We ran r²SCAN on a (3 2 0) slab of wurtzite-derived zinc silicon nitride (remark: may be polar) and found that its surface energy γ is 2.36 J m-2.
When a (3 0 1) slab of W4Ta5 (I4/mmm) is calculated with r²SCAN, the surface energy γ is 2.99 J m-2.
We ran r²SCAN+rVV10 on a (0 1 1) slab of CuYBaTe3 (Cmcm) and found that its surface energy γ is 0.51 J m-2.
When the (110) surface of Fe8Al (I4/mmm) is calculated with r²SCAN, the surface energy γ is 2.27 J m-2.
When a (01-15) slab of Y3Te2 (R-3m) is calculated with r²SCAN, the surface energy γ is 0.45 J m-2.
When a (2 0 -1) slab of Al2La4O9 (P21/c) is calculated with r²SCAN, the surface energy γ is 1.14 J m-2.
When the (120) surface of ScAl3N4 (Pmn21) is calculated with r²SCAN, the surface energy γ is 2.03 J m-2.
When a (10-13) slab of Pb2GeTeSe2 (P3m1) is calculated with r²SCAN+rVV10, the surface energy γ is 0.39 J m-2.
When the (130) surface of Li4Pt3Zn2 (Cccm) is calculated with r²SCAN+rVV10, the surface energy γ is 1.08 J m-2.
We ran r²SCAN+rVV10 on a (0 1 2) slab of SbTeS3 (P21/m) (remark: perhaps lowered by a distortion) and found that its surface energy γ is 0.11 J m-2.
We ran r²SCAN+rVV10 on the (110) surface of BaSnSb2 (I4/mcm) and found that its surface energy γ is 0.60 J m-2.
We ran r²SCAN on a (1 3 1) slab of CrB-type niobium monoboride and found that its surface energy γ is 3.34 J m-2.
We ran r²SCAN on the (331) surface of Hf6Os7Al16 (Fm-3m) and found that its surface energy γ is 2.08 J m-2.
We ran r²SCAN on the (112) surface of Cu6Ag (Immm) and found that its surface energy γ is 1.47 J m-2.
When the (010) surface of MgMnFe (Amm2) is calculated with r²SCAN, the surface energy γ is 1.37 J m-2.
We ran r²SCAN+rVV10 on the (112) surface of Mn3Fe (Immm) and found that its surface energy γ is 2.32 J m-2.
When a (1 0 1) slab of Ga2AuTi (P4/mmm) is calculated with r²SCAN, the surface energy γ is 1.35 J m-2.
When a (1 1 2) slab of Sn4InAg3Ba2 (P-4m2) is calculated with r²SCAN, the surface energy γ is 0.59 J m-2.
We ran r²SCAN on a (1 0 1) slab of BiCuOSe (bismuth copper oxyselenide) (P4/nmm) and found that its surface energy γ is 0.48 J m-2.
We ran r²SCAN on a (20-23) slab of Co3Mo (P-6m2) and found that its surface energy γ is 2.22 J m-2.
We ran r²SCAN on a (1 1 0) slab of HfRhSr2O6 (P21/c) and found that its surface energy γ is 1.32 J m-2.
When the (114) surface of CaZnBi2 (I4/mmm) is calculated with r²SCAN, the surface energy γ is 0.52 J m-2.
When the (210) surface of CaNiIn3 (Pnma) (no spin) is calculated with r²SCAN, the surface energy γ is 0.87 J m-2.
We ran r²SCAN on a (10-12) slab of hexagonal tantalum disilicide and found that its surface energy γ is 2.27 J m-2.